Sc5SnTe5 [C2/m]
functional: r2SCAN
elastic shear modulus: 36 GPa
elastic modulus: 88 GPa

Na2ThSe3 [C2/m]
functional: r2SCAN+rVV10
V/N: 27 Å³ per atom

Cu2ZnGeTe4 [I-4], no spin
functional: HSE06
calculated band gap E_g: 0.7 eV

Ag24S8ClF7 [R3], (11-23) face
functional: r2SCAN
remark: perhaps lowered by a distortion
surface energy per unit area: 0.3 J/m2

Sr16Rh8Ta7SbO48 [I4/m]
functional: r2SCANh
calculated band gap E_g: 2.3 eV

YZrCo7 [R-3m], (10-11) face, another cut
functional: r2SCAN
surface energy per unit area: 2.1 J/m2

Co2Ni13 [P-1]
functional: PBEsol
elastic shear modulus: 115 GPa
elastic modulus: 297 GPa

(NO2)2(S3O10) [Cc]
functional: r2SCAN+rVV10
formation energy: -0.9 eV atom⁻¹